Computed values

dissociation of adsorbed CH3OH into adsorbed CH3O and H on Mo(110) by rev-vdW-DF2 (remark: this method missed its lab check) => intrinsic activation energy of the surface step, from the adsorbed reactant 0.25 eV, E_a,app (from the gas-phase reactant) -0.60 eV
the reaction RuOF* → RuO* + F* on Ru(0001) precovered with 7.9 O per nm², 1.02 nm² cell by optB88-vdW//rev-vdW-DF2 (remark: the same calculation in rev-vdW-DF2 missed its lab check on clean surfaces' barriers; the barrier may be too high, as the path starts above the reactants' lowest state) => intrinsic activation energy of the surface step, from the adsorbed reactant 1.25 eV, activation barrier for the back reaction starting from separately adsorbed products 0.25 eV, transition-state destabilisation relative to the clean surface, both energies referenced to the gas (positive = less stable) 1.65 eV
Rh(CH2CHCH)(CO)2* fragmentation step giving Rh(CO)2* + CH2CHCH* on an Rh(111) slab by optB88-vdW//rev-vdW-DF2 (remark: the same calculation in rev-vdW-DF2 missed its lab check; DFT didn't follow the whole path) => intrinsic activation energy of the surface step, from the adsorbed reactant 0.65 eV
elementary step AlH(CH3)2Cl* → Al(CH3)2Cl* + H* on the Al-terminated (110) surface of γ-TiAl by RPBE//rev-vdW-DF2 (remark: a bond is so stretched that an adsorbate may be little more than its pieces; the saddle has no imaginary mode on a rigid slab) => intrinsic activation energy of the surface step, from the adsorbed reactant 0.00 eV
SiH3I_ad → SiH2I_ad + H_ad on δ-Ni2Si (100) (Ni-terminated, axes b < a < c) by RPBE//rev-vdW-DF2 (remark: it probably has a faster way to split) => intrinsic activation energy of the surface step, from the adsorbed reactant 0.01 eV, E_a,app (from the gas-phase reactant) -1.37 eV
reaction Ir(C2H4)2(acac)* → Ir(C2H4)(acac)* + C2H4* on Ir(111), acac: acetylacetonate by rev-vdW-DF2 (remark: this method missed its lab check; it probably has a faster way to split; DFT didn't follow the whole path) => intrinsic activation energy of the surface step, from the adsorbed reactant 0.41 eV, E_a,app (from the gas-phase reactant) -2.07 eV
the reaction CH2NH* → CHNH* + H* on Si-terminated tetragonal MoSi2(112) by optB88-vdW//rev-vdW-DF2 (remark: the same calculation in rev-vdW-DF2 missed its lab check) => intrinsic activation energy of the surface step, from the adsorbed reactant 1.16 eV, E_a,app (from the gas-phase reactant) -0.60 eV
surface dissociation step CH3NHCH2CH* + * → CH3NCH2CH* + H* on Ni/Si-terminated NiSi(111) by optB88-vdW//rev-vdW-DF2 (remark: the same calculation in rev-vdW-DF2 missed its lab check; the surface itself rearranges; the barrier may be far too high, as the path may not begin at the reactant's lowest pose) => intrinsic activation energy of the surface step, from the adsorbed reactant 1.01 eV
dissociation of adsorbed CHNC(CH3)NC into adsorbed CNC(CH3)NC and H on Ni(111) by RPBE//rev-vdW-DF2 => intrinsic activation energy of the surface step, from the adsorbed reactant 0.03 eV
reaction Ti(N(CH3)2)3* → Ti(N(CH3)2)2* + N(CH3)2* on Si-terminated TiSi(210) (axes b < c < a) by RPBE//rev-vdW-DF2 => intrinsic activation energy of the surface step, from the adsorbed reactant 0.66 eV
surface dissociation step CH3C(C)CH3* + * → CH3C(C)CH2* + H* on Al/Ni-terminated NiAl(110) by RPBE//rev-vdW-DF2 (remark: the surface itself rearranges) => intrinsic activation energy of the surface step, from the adsorbed reactant 1.32 eV
splitting of surface-bound SiBr2 into adsorbed SiBr and one bromine adatom on the silicon-terminated (111) face of C54-structure TiSi2 precovered with 17.6 extra silicon atoms per square nanometer, 1.36 nm² cell by RPBE//rev-vdW-DF2 (remark: the surface itself rearranges; the layer rearranges into a lower form than its reference; the layer has a lower arrangement that the search missed; the barrier may be far too high, as the path may not begin at the reactant's lowest pose; the search may have missed a lower arrangement of the layer) => intrinsic activation energy of the surface step, from the adsorbed reactant 0.50 eV, activation barrier for the back reaction starting from separately adsorbed products 0.66 eV
the reaction PO* → O* + P* on Al-terminated Al3Ti(110) by RPBE//rev-vdW-DF2 (remark: the saddle is mainly another motion than the bond's breaking) => intrinsic activation energy of the surface step, from the adsorbed reactant 0.15 eV
CH3C(O)NC* fragmentation step giving CH3CO* + CN* on an Cu(111) slab by rev-vdW-DF2 (remark: this method missed its lab check) => intrinsic activation energy of the surface step, from the adsorbed reactant 1.19 eV
the reaction SiCl2SiCl3* → SiCl3* + SiCl2* on Si-terminated IrSi(011) (axes b < a < c) by rev-vdW-DF2 (remark: this method missed its lab check; the barrier may be too low, as DFT didn't follow the whole path) => intrinsic activation energy of the surface step, from the adsorbed reactant 0.38 eV
SiCl2OC(CH3)(CHC(CH3)(O))(a) → SiClOC(CH3)(CHC(CH3)(O))(a) + Cl(a) on NiSi2 (111) with Si termination by optB88-vdW//rev-vdW-DF2 (remark: the same calculation in rev-vdW-DF2 missed its lab check) => intrinsic activation energy of the surface step, from the adsorbed reactant 0.72 eV
SiH3Cl* -> SiH2Cl* + H* on RhSi(011) with the MnP structure, Si-terminated, in the b < a < c setting by optB88-vdW//rev-vdW-DF2 (remark: the same calculation in rev-vdW-DF2 missed its lab check) => intrinsic activation energy of the surface step, from the adsorbed reactant 0.13 eV, E_a,app (from the gas-phase reactant) -0.42 eV
Al(CH2CHCH2)(CH3)* fragmentation step giving Al(CH2CHCH2)* + CH3* on an IrAl(110) slab with an Al/Ir mixed termination by r2SCAN+rVV10//rev-vdW-DF2 (remark: the same calculation in rev-vdW-DF2 missed its lab check; the saddle has no imaginary mode on a rigid slab) => intrinsic activation energy of the surface step, from the adsorbed reactant 1.06 eV
conversion of surface-bound cyclo[CH(SiCl2)CHCHCHCH] to surface-bound cyclo[CH(SiCl)CHCHCHCH] and one chlorine adatom on the scandium/silicon-terminated (010) face of ScSi (cell edges c < a < b) by rev-vdW-DF2 (remark: this method missed its lab check; the program warned about an electronic state; the saddle is mainly another motion than the bond's breaking; further bonds break past the saddle) => intrinsic activation energy of the surface step, from the adsorbed reactant 0.44 eV
splitting of surface-bound NHNH into surface-bound NHN and one hydrogen adatom on the (001) face of beta-Mo2N terminated by molybdenum and nitrogen by r2SCAN+rVV10//rev-vdW-DF2 (remark: the same calculation in rev-vdW-DF2 missed its lab check) => intrinsic activation energy of the surface step, from the adsorbed reactant 1.14 eV, E_a,app (from the gas-phase reactant) -2.67 eV
fragmentation of adsorbed Ta(CH3O)2 into Ta(CH3O) and CH3O adspecies on Al-terminated Al3Ta(110) by r2SCAN+rVV10//rev-vdW-DF2 (remark: the same calculation in rev-vdW-DF2 missed its lab check; the saddle has no imaginary mode on a rigid slab; an earlier saddle may be higher) => intrinsic activation energy of the surface step, from the adsorbed reactant 0.73 eV